First-principles data

BeCdSe2 (beryllium cadmium selenide) (space group #33), (010) facet, 11.9 Å thin film | HSE06 | avg. NN distance r_NN 2.300 Å | film thickness t from the outermost nuclear positions 10.70 Å | shortest interatomic distance 2.130 Å